DFT results

| crystal | space group | case | method | remark | d(Ni–Al) of the most stretched bond at shear strain γ = 14% [Å] | d(Ni–Al) of the most stretched bond at shear strain γ = 17.5% [Å] | d(Ni–Al) of the most stretched bond at shear strain γ = 21% [Å] | d(Ni–Al) of the most stretched bond at shear strain γ = 24.5% [Å] | d(Ni–Al) of the most stretched bond at shear strain γ = 28% [Å] | d(Ni–Al) of the most stretched bond at shear strain γ = 31.5% [Å] |
|---|---|---|---|---|---|---|---|---|---|---|
| cubic NiAl (nickel monoaluminide) | Pm3̄m | in shear on (112) along [11-1], other stresses relaxed | r²SCAN | past the first instability in r2SCAN | 2.574 | 2.618 | 2.671 | 2.732 | 2.799 | 2.872 |